DFT results

GGA-PBEsol run on Sc-substituted wurtzite ZnO (cation-site fraction 12.5%) with compensating cation vacancies (cation-site fraction 6.25%), stress-free, one quasi-random Zn39Sc6O48 cell, single domain (remark: not checked against measurements) finished: elastic stiffness constant C11 = 169 GPa, elastic stiffness constant C12 = 105 GPa, elastic stiffness constant C13 = 88 GPa, elastic stiffness constant C33 = 146 GPa, elastic stiffness constant C44 = 34 GPa
GGA-PBEsol run on wurtzite-type Zn0.67Mg0.33O with strontium substituted on 16.7% of the cation sites, stress-free, one quasi-random Zn24Mg16Sr8O48 cell, single domain (remark: not checked against measurements) finished: elastic stiffness constant C11 = 150 GPa, elastic stiffness constant C12 = 93 GPa, elastic stiffness constant C13 = 87 GPa, elastic stiffness constant C33 = 150 GPa, elastic stiffness constant C44 = 33 GPa